transition-state theory on r2SCAN+rVV10 run on one Si adatom on a bare (010)-oriented NiSi surface (Pnma cell with its shortest axis along b) (remark: this method missed its lab check on barriers; the thin slab distorts; the surface is metastable, as it has a lower form) finished: hop frequency per pathway in the easiest direction at 25 °C = 1.2e-05 s⁻¹, hop frequency per pathway in the easiest direction at 100 °C = 0.044 s⁻¹, hop frequency per pathway in the easiest direction at 250 °C = 510 s⁻¹, hop frequency per pathway in the easiest direction at 400 °C = 91000 s⁻¹
DFT (r2SCAN) run on amorphous In-Ga-O with In:Ga = 3:1, 18 non-hydroxyl O atoms (those within 4 Å of the defect) at an O vacancy holding two H (charge +2; as one H on metal and a hydroxyl; the missing O was bonded to 2 In and 2 Ga; nearest metals Ga at 2.0 Å, In at 2.2 Å, Ga at 2.2 Å, In at 2.7 Å and Ga at 3.4 Å) (remark: not checked against measurements; a learned potential made the glass; without the cell's charged background, about 0.2 eV higher per unit of positive charge) finished: mean initial-state ΔE_B(O 1s) relative to the same atoms with no defect = 0.19 eV